{"formula": "KNiIr2S6", "sg": "P-31m", "xc": "DFT-r2SCAN", "ρ [g cm⁻³]": 4.70, "formation energy with respect to competing phases [meV per atom]": 68, "cohesive energy per atom [eV atom⁻¹]": 4.33, "DOS at the Fermi level [per eV per atom]": 0.51}
{"formula": "MgCdP4", "sg": "F222", "xc": "r²SCAN+rVV10", "ρ [g cm⁻³]": 3.33, "formation energy with respect to competing phases [meV per atom]": 40, "cohesive energy per atom [eV atom⁻¹]": 3.20}
{"formula": "orthorhombic K₂LiO₄V", "sg": "Pbca", "xc": "DFT-r2SCAN", "ρ [g cm⁻³]": 2.33, "cohesive energy per atom [eV atom⁻¹]": 4.81}
{"formula": "rhombohedral InLiTe₂", "sg": "R3̄m", "xc": "r²SCAN+rVV10", "ρ [g cm⁻³]": 5.82, "formation energy with respect to competing phases [meV per atom]": 86, "cohesive energy per atom [eV atom⁻¹]": 2.98, "lab value": "InLiTe2 (tetragonal, I-42d): density 4.87 g/cm³"}
{"formula": "tetragonal CoFe₂Ir", "sg": "P4/mmm", "xc": "DFT-r2SCAN", "ρ [g cm⁻³]": 12.01, "formation energy with respect to competing phases [meV per atom]": 21, "cohesive energy per atom [eV atom⁻¹]": 5.48, "DOS at the Fermi level [per eV per atom]": 0.67}
{"formula": "Tl3GeTe3", "sg": "R-3", "xc": "r²SCAN+rVV10", "ρ [g cm⁻³]": 7.08, "cohesive energy per atom [eV atom⁻¹]": 2.89, "lab value": "Tl3GeTe3 (triclinic, P-1): density 7.68 g/cm³ (calculated from X-ray cell)"}
{"formula": "alpha-Cu₂O₇V₂", "xc": "r²SCAN+U", "ρ [g cm⁻³]": 4.01, "formation energy with respect to competing phases [meV per atom]": 8, "lab value": "density 3.969 g/cm³ (α, single crystal, measured density)"}
{"formula": "W2CuGa4Al", "sg": "P-4m2", "xc": "revTPSS", "ρ [g cm⁻³]": 10.73, "DOS at the Fermi level [per eV per atom]": 0.15}